{"formula": "CaTa2O3(PO4)2", "sg": "C2/c, monoclinic", "xc": "r2SCAN meta-GGA", "Fröhlich electron-phonon coupling parameter for holes": 6.02, "mean polar LO phonon energy [meV]": 79}
{"formula": "HfTiS4", "sg": "C2/m, monoclinic", "xc": "r²SCAN+rVV10 and r²SCAN", "Fröhlich electron-phonon coupling parameter for holes": 1.82, "polaron binding energy E_p (holes) [meV]": 60, "mean polar LO phonon energy [meV]": 30}
{"formula": "Sn2SiS4", "sg": "P21/c, monoclinic", "xc": "r²SCAN+rVV10 and r²SCAN", "Fröhlich electron-phonon coupling parameter for holes": 2.50, "polaron binding energy E_p (holes) [meV]": 62, "polaron-renormalized hole effective mass [m_e]": 2.0, "mean polar LO phonon energy [meV]": 25}
{"formula": "Sn3(BF4)F5", "sg": "P21/c", "xc": "r²SCAN+rVV10 and r²SCAN", "Fröhlich electron-phonon coupling parameter for holes": 14.2, "mean polar LO phonon energy [meV]": 34}